First-principles data

(010)-oriented CV3 surface (Pnma), thickness t = 9.8 Å by r2SCAN+rVV10 → vacuum work function 4.1 eV